Calculated properties

Compound & Symmetry & System & Theory & Result \\
\hline
Hf6CoPd2 & Amm2 & - & r²SCAN & unit-cell edge length a 3.319 Å; length of lattice vector b 13.92 Å; lattice parameter c 7.432 Å; mass density 12.99 g/cm^3; average nearest-neighbour interatomic distance 2.655 Å; minimum atomic pair distance r$_{min}$ 2.512 Å \\
Sc$_6$SiSe$_3$S$_2$ & C2/m & substitutional indium on the scandium site (site 2 of 2), 1 in 18 & r²SCAN & unit-cell edge length a 6.623 Å; length of lattice vector b 11.43 Å; lattice parameter c 6.689 Å; average distance from the impurity site to the 6 nearest atoms 2.814 Å; ΔV/V (per-atom volumes) 1.894 % \\
Sc4RhGa3 & - & (110) film, about 9 Å thick & GGA-PBEsol & unit-cell edge length a 4.648 Å; length of lattice vector b 13.08 Å; average nearest-neighbour interatomic distance 2.786 Å; geometric thickness (center to center of the outermost atoms) 7.102 Å \\
Ru4RhAl5 & P4/mmm & Co substituting for Ru (site 1 of 2), 1 in 16 & r²SCAN & unit-cell edge length a 2.973 Å; lattice parameter c 14.88 Å; average distance from the impurity site to the 8 nearest atoms 2.540 Å; ΔV/V (per-atom volumes) -0.652 % \\
Sc$_6$GeS$_5$ & C2/m & substitutional phosphorus on the sulfur site (site 3 of 3), 1 in 20 & r²SCAN & unit-cell edge length a 6.463 Å; length of lattice vector b 11.18 Å; lattice parameter c 6.455 Å; average distance from the impurity site to the 6 nearest atoms 2.598 Å; ΔV/V (per-atom volumes) 0.294 % \\
In$_7$AlP$_2$As$_6$ & Pmm2 & substitutional nitrogen on the phosphorus site (next to 4 In), 1 in 4 & r²SCAN & unit-cell edge length a 4.200 Å; length of lattice vector b 8.475 Å; lattice parameter c 11.77 Å; average distance from the impurity site to the 4 nearest atoms 2.243 Å; ΔV/V (per-atom volumes) -3.027 % \\
V$_5$Al & Cmmm & - & r²SCAN & unit-cell edge length a 4.319 Å; length of lattice vector b 12.37 Å; lattice parameter c 3.048 Å; mass density 5.744 g/cm^3; average nearest-neighbour interatomic distance 2.517 Å; mean nearest-neighbour (NN) distance of vanadium for a coordination number of 8 2.595 Å \\
BeCu$_2$SiTe$_4$ & I-42m & substitutional zinc on the copper site, 1 in 8 & r²SCAN & unit-cell edge length a 5.864 Å; lattice parameter c 11.86 Å; average distance from the impurity site to the 4 nearest atoms 2.622 Å; ΔV/V (per-atom volumes) 1.492 % \\
In$_3$AlN$_4$ & Pc & substitutional oxygen on the nitrogen site (site 4 of 4), 1 in 16 & r²SCAN & unit-cell edge length a 5.575 Å; length of lattice vector b 6.894 Å; lattice parameter c 5.915 Å; average distance from the impurity site to the 4 nearest atoms 2.188 Å; ΔV/V (per-atom volumes) 0.638 % \\
Bi3O5 & P-1 & Sn substituting for Bi (site 1 of 4), 1 in 12 & HSE & unit-cell edge length a 5.785 Å; length of lattice vector b 6.634 Å; lattice parameter c 7.915 Å; average distance from the impurity site to the 6 nearest atoms 2.071 Å; ΔV/V (per-atom volumes) -2.933 % \\
Ag$_3$Cu & P4/nmm & - & r²SCAN & unit-cell edge length a 2.871 Å; lattice parameter c 15.36 Å \\
Li4TeO5 & P-1 & Mg substituting for Li (site 2 of 5), 1 in 16 & r²SCAN & unit-cell edge length a 5.127 Å; length of lattice vector b 5.128 Å; lattice parameter c 7.885 Å; average distance from the impurity site to the 4 nearest atoms 2.058 Å; ΔV/V (per-atom volumes) 1.675 % \\
CuH$_6$N$_2$Br & C2/c & substitutional phosphorus on the nitrogen site, 1 in 12 & rVV10 & unit-cell edge length a 6.963 Å; length of lattice vector b 12.72 Å; lattice parameter c 5.731 Å; average distance from the impurity site to the 3 nearest atoms 1.423 Å; ΔV/V (per-atom volumes) 2.419 % \\
TaNbW6 & P4/mmm & Mo substituting for Ta, 1 in 4 & r²SCAN & unit-cell edge length a 4.513 Å; lattice parameter c 6.382 Å; average distance from the impurity site to the 8 nearest atoms 2.743 Å; ΔV/V (per-atom volumes) -0.336 % \\
Rb2MgZn2Se4 & C2/m & Cu substituting for Mg, 1 in 4 & HSE & unit-cell edge length a 16.12 Å; length of lattice vector b 3.990 Å; lattice parameter c 7.876 Å; average distance from the impurity site to the 10 nearest atoms 3.077 Å; ΔV/V (per-atom volumes) -0.116 % \\
KFeF3 & Pm-3m & Ba substituting for K, 1 in 8 & r²SCAN & unit-cell edge length a 4.130 Å; average distance from the impurity site to the 12 nearest atoms 2.881 Å \\
Pb2O3 & R-3 & Ge substituting for Pb (6-fold site), 1 in 16 & GGA-PBEsol & unit-cell edge length a 5.676 Å; lattice parameter c 17.74 Å; average distance from the impurity site to the 6 nearest atoms 1.937 Å; ΔV/V (per-atom volumes) -1.369 % \\
AlBN$_2$ & P3m1 & substitutional germanium on the boron site, 1 in 9 & r²SCAN & unit-cell edge length a 2.906 Å; lattice parameter c 4.672 Å; average distance from the impurity site to its closest neighbour 1.843 Å; ΔV/V (per-atom volumes) 3.990 % \\
AgSb$_3$Te$_4$ & I4/mmm & - & r²SCAN & unit-cell edge length a 6.239 Å; lattice parameter c 12.26 Å; mass density 6.844 g/cm^3; average nearest-neighbour interatomic distance 3.056 Å; mean nearest-neighbour (NN) distance of antimony for a coordination number of 6 3.106 Å \\
Mg$_4$Pt$_5$Sn$_6$ & Cm & - & r²SCAN & unit-cell edge length a 7.738 Å; length of lattice vector b 4.467 Å; lattice parameter c 18.51 Å \\
Ba$_2$Zn$_2$GeSn & P-6m2 & substitutional bismuth on the tin site, 1 in 4 & r²SCAN & unit-cell edge length a 4.566 Å; lattice parameter c 9.927 Å; average distance from the impurity site to the 3 nearest atoms 2.748 Å; ΔV/V (per-atom volumes) 0.476 % \\
Rh$_3$S$_8$ & R-3 & - & r²SCAN & unit-cell edge length a 8.088 Å; lattice parameter c 9.737 Å \\
Pt3Ge2 & Cmcm & - & r²SCAN & unit-cell edge length a 3.504 Å; length of lattice vector b 12.22 Å; lattice parameter c 7.570 Å \\
LaRu$_2$SiAs & I4mm & - & r²SCAN & unit-cell edge length a 4.221 Å; lattice parameter c 10.22 Å \\